Computed values

Within r²SCAN+D3(BJ), tetragonal hafnium nitride iodide (HfNI) (space group P4/nmm, tetragonal) is found to have a ΔHf of -1.68 eV atom⁻¹. Within SevenNet-l3i5 (machine-learned potential), rhombohedral CdF6Ir (space group R-3, rhombohedral) is found to have a ΔHf of -1.79 eV atom⁻¹. orthorhombic NbNiRuW (space group Pmmm, orthorhombic) was studied in optPBE-vdW, where its ΔHf equals -0.08 eV atom⁻¹. Within DFT-HSE06, monoclinic Al5As2P3 (space group Cm, monoclinic) is found to have a ΔHf of -0.69 eV atom⁻¹. hexagonal MoPRh (space group P-62m, hexagonal) was studied in DFT-PBEsol, where its ΔHf equals -0.68 eV atom⁻¹. cubic GeO8Sr6 (space group Fm-3m, cubic) was studied in DFT-PBEsol, where its ΔHf equals -2.61 eV atom⁻¹. trigonal Al9CuRh2 (space group P-3m1, trigonal) was studied in DFT-HSE06, where its ΔHf equals -0.39 eV atom⁻¹. Within DFT (LDA), rhombohedral InScSe2 (space group R3m, rhombohedral) (remark: doubtful: it includes the strain energy of another functional's geometry) is found to have a ΔHf of -1.19 eV atom⁻¹. orthorhombic magnesium orthogermanate (Mg2GeO4) (space group Imma, orthorhombic) was studied in DFT-HSE06, where its ΔHf equals -2.41 eV atom⁻¹. Within DFT-r2SCAN, orthorhombic BaGeInSi2 (space group Imm2, orthorhombic) is found to have a ΔHf of -0.13 eV atom⁻¹. triclinic NbNiO6V (space group P1, triclinic) was studied in DFT-PBEsol, where its ΔHf equals -2.06 eV atom⁻¹. Zn6S5Se (space group C2/m) was studied in DFT-PBEsol, where its ΔHf equals -0.53 eV atom⁻¹.